Simulation summary

magnesium gold phosphide MgAuP (P4/nmm); PET-MAD-S 1.6 (machine-learned potential); lowest optical phonon frequency at Γ (imaginary shown as negative) -42.56 cm-1
magnesium phosphide MgP₂ (Pna2₁); r2SCAN+D3(BJ)-ATM; average high-frequency dielectric constant 6.788; static refractive index n(0) averaged over directions 2.605
In₂Ga₂P₃Bi (Cmm2); DFT-LDA (remark: without LO-TO splitting); highest-frequency Γ mode without LO–TO splitting 324 cm-1
TiIrAgAl6 (P4mm), on the lattice of TiIrCuAl6; hybrid DFT (HSE06); density of states N(E) averaged over approximately EF ± 0.2 eV 0.300 states/eV per atom
Ba₂InO₃Cl (P4/nmm); DFT (PBEsol) (remark: without LO-TO splitting); highest-frequency Γ mode without LO–TO splitting 567 cm-1
MgCd3Hg2Se6 (P3m1); HISS+SOC; mean atomic volume 28.1 A^3/atom
Zr-In-Al compound Zr₆InAl (Pm3̄); SevenNet-l3i5 (machine-learned potential); lowest optical phonon frequency at Γ (imaginary shown as negative) 60.46 cm-1
InAl3AsSb3 (R3m), on the lattice of GaAl3AsSb3; DFT (r2SCAN) (remark: without LO-TO splitting); highest-frequency Γ mode without LO–TO splitting 372 cm-1
Mg-Cu-Zn compound Mg₃CuZn₂ (P4/mmm); DFT (r2SCAN); mean atomic volume 16.6 A^3/atom
Pt-Rh compound Pt₃Rh (P6̄m2), in the Pt₃Au lattice; DFT (r2SCAN); ωp ∥ c 5.842 eV; mean ρ0 × λ over crystal directions 5.620 10⁻¹⁶ Ω m²; in-plane ρλ product 4.873 10⁻¹⁶ Ω m²; ρλ along the c-axis 8.102 10⁻¹⁶ Ω m²
GaAl2P3 (P3m1), -1.6% uniaxial strain along [0001]; hybrid DFT (HSE06); calculated direct gap Eg,dir 2.856 eV
Ti3Te (P63/mmc); hybrid DFT (HSE06); calculated electronic band gap 0.00 eV
Hf2Al (I4/mcm), on the lattice of Hf2Si; DFT (PBEsol); lowest optical phonon frequency at Γ (imaginary shown as negative) 77.56 cm-1
Cu-Rh compound CuRh₃ (I4/mmm); DFT (r2SCAN); density of states N(E) averaged over approximately EF ± 0.2 eV 1.118 states/eV per atom; average band velocity magnitude at EF 3.310 10⁵ m/s; direction-averaged Drude plasma frequency 5.766 eV; ħω_p,ab 6.557 eV; ωp ∥ c 3.710 eV; mean ρ0 × λ over crystal directions 6.443 10⁻¹⁶ Ω m²
MgCd₂SeSTe (Cm), ε_biax = +1% in the (001) plane; DFT (r2SCAN); ΔE vs. the undeformed cell 1.003 meV per atom; average in-plane stress (tensile positive) 0.558 GPa
Y2Au2Te (P-6m2); hybrid DFT (HSE06) (remark: without LO-TO splitting); highest-frequency Γ mode without LO–TO splitting 170 cm-1